BaGe2O4 (space group P-1) | DFT (r2SCAN) | V/N: 18.6 Å^3/atom
CoPd7Be8 (space group Pm-3m, no. 221) | DFT (r2SCAN) | mass density: 8.43 g/cm³ | ΔE vs. competing phases: 7 meV/atom | cohesive energy: 4.52 eV/atom | DOS(E_F): 0.25 per eV per atom
ScHg2Sn (space group Cmcm, no. 63), (010) surface | r2SCAN+rVV10 | E_surf: 0.75 J/m²
rutile chromium dioxide | r2SCAN+U | maximum spin polarization of the current over all directions: 0.00 % | largest altermagnetic band splitting: 0.00 eV | avg. altermagnetic splitting ΔE_avg: 0.000 eV | energy of the lowest non-altermagnetic order relative to the lowest altermagnetic order: -246.1 meV per magnetic atom